First-principles data

* Hf1 S5 Se1 Zr1 [Pm, #6]: r²SCAN+rVV10 shifted to the HSE06 gap refractive index at 589 nm (perpendicular to the ab plane) 2.80, refractive index at 589 nm (along b) 3.15, refractive index at 589 nm (along a) 3.35
* Rb2LiCoO4 [Fddd]: r²SCAN+U shifted to the HSE06 gap refractive index at 589 nm (along a) 2.26, refractive index at 589 nm (along b) 2.12, refractive index at 589 nm (along c) 1.85